Calculated properties

monoclinic HfO₂ [P2₁/c], nearest-neighbor Zr(Hf)–Cuᵢ pair, charge +2, spin 1/2, about C1 symmetry, nucleus: Cu with 4 O at 1.90 to 1.91 Å and 2 Hf at 2.55 Å, part of the defect and with the most spin | PBEsol on HSE06 geometries | net spin on the atom (in its Voronoi cell) 0.510 electrons